First-principles data

* NaO3Ta [No. 148]: an optimally tuned hybrid with spin-orbit coupling calculated band gap 7.31 eV; vs measured: NaO3Ta (orthorhombic perovskite, Pnma): band gap 4.0 eV